DFT results

compound & case & theory & remark & log10 of the desorption rate constant in s⁻¹ (200 °C) & log10 of the desorption rate constant in s⁻¹ (300 °C) & log10 of the desorption rate constant in s⁻¹ (400 °C) \\
\hline
Al(C2H5)Cl2 adsorbed on Al/Cu-terminated θ-CuAl2(101) & - & detailed balance with unit sticking on rev-vdW-DF2 & this method missed its lab check on binding energies & 2.0 & 4.6 & 6.4 \\
AlCpCl2 adsorbed on Al-terminated D023-ZrAl3(110) & - & detailed balance with unit sticking on rev-vdW-DF2 & this method missed its lab check on binding energies & -6.8 & -2.6 & 0.3 \\
I adatom on Al-terminated NiAl(100) & - & detailed balance with unit sticking on r2SCAN+rVV10//rev-vdW-DF2 & the same calculation in rev-vdW-DF2 missed its lab check on binding energies & -22.7 & -16.3 & -11.8 \\
Cu(Me-amd) adsorbed on Al/Cu-terminated η2-CuAl(001) (axes b < c < a) & Me-amd: N,N'-dimethylacetamidinate & detailed balance with unit sticking on optB88-vdW//rev-vdW-DF2 & the same calculation in rev-vdW-DF2 missed its lab check on binding energies & -27.9 & -19.6 & -13.8 \\
SiCl3OCH(CH2N(CH3)2)(CH3) adsorbed on Ni/Si-terminated NiSi(010) (axes b < a < c) & - & detailed balance with unit sticking on rev-vdW-DF2 & this method missed its lab check on binding energies; the surface itself rearranges & 4.5 & 7.0 & 8.7 \\
CH$_{3}$CHCH$_{2}$/Ir(100) & - & detailed balance with unit sticking on r2SCAN+rVV10//rev-vdW-DF2 & the same calculation in rev-vdW-DF2 missed its lab check on binding energies & -2.8 & 0.7 & 3.1 \\
MoO$_{2}$I$_{2}$/MoSi$_{2}$(110) (tetragonal phase, Mo/Si-terminated) & - & detailed balance with unit sticking on r2SCAN+rVV10//rev-vdW-DF2 & the same calculation in rev-vdW-DF2 missed its lab check on binding energies & -30.3 & -21.8 & -16.0 \\
F atom adsorbed on the Rh(100) surface & - & detailed balance with unit sticking on r2SCAN+rVV10//rev-vdW-DF2 & the same calculation in rev-vdW-DF2 missed its lab check on binding energies & -27.6 & -20.3 & -15.2 \\
SiF$_{3}$CH$_{3}$ adsorbed on Si-terminated ZrSi$_{2}$(021) (axes c < a < b) & - & detailed balance with unit sticking on rev-vdW-DF2 & this method missed its lab check on binding energies & 13.0 & 13.3 & 13.5 \\
PH$_{3}$(ads) on Ni$_{2}$Al$_{3}$(10$\bar{1}$1) with Al termination & - & detailed balance with unit sticking on r2SCAN+rVV10//rev-vdW-DF2 & the same calculation in rev-vdW-DF2 missed its lab check on binding energies & 7.6 & 8.8 & 9.7 \\